Calculated properties

Within r2SCAN, Ti6PdSn (Pm-3) is found to have an E_form of -0.33 eV atom⁻¹. ordered RhSn1.5Ge0.5 (Fmm2) was studied in rev-vdW-DF2 (remark: doubtful: it includes the strain energy of another functional's geometry), where its E_form equals -0.21 eV atom⁻¹. CePdBi (P63/mmc) was studied in LDA, where its E_form equals -0.66 eV atom⁻¹. ZrPt5As (P4/mmm) was studied in PET-OMat-S (machine-learned potential), where its E_form equals -0.72 eV atom⁻¹. SnO2 (P3221) was studied in r²SCAN+D3(BJ)-ATM, where its E_form equals -1.47 eV atom⁻¹. Experiment gives SnO2 (tetragonal, P42/mnm) a formation enthalpy of -581 kJ/mol (293 K). Mg4TaNbN6 (C2) was studied in r2SCAN, where its E_form equals -1.27 eV atom⁻¹. MgYNO (P4/mmm) was studied in MACE-MPA-0 (machine-learned potential), where its E_form equals -2.12 eV atom⁻¹. TaTiZn4 (Pmmm) was studied in SOGGA (remark: doubtful: it includes the strain energy of another functional's geometry), where its E_form equals -0.09 eV atom⁻¹. Within PET-OMAD-S (machine-learned potential), Cu2HgIn2Se3S2 (Cm) is found to have an E_form of -0.39 eV atom⁻¹. TiCuGeSi (P4/nmm) was studied in MS-B86bl, where its E_form equals -0.40 eV atom⁻¹. Hg3Zn2Se2Te3 (Imm2) was studied in HSE06, where its E_form equals -0.46 eV atom⁻¹. Within BLYP, ScIn3Ga2N6 (P3m1) (remark: doubtful: it includes the strain energy of another functional's geometry) is found to have an E_form of -0.25 eV atom⁻¹.